Calculated properties

Task: estimate the SevenNet-0 (machine-learned potential) result for Cd2HgZnS4 (Pm, monoclinic) (Pm atomic arrangement with 46% mixed pairs).
Answer: relative energy vs. the Pm ordering with 62% heteroatomic pairs 0.295 meV per atom